Calculated properties

- orthorhombic copper germanium selenide(010) surface, 17.8 Å thin film: LDA (remark: doubtful: it includes the strain energy of another functional's geometry) surface energy 0.4 J/m^2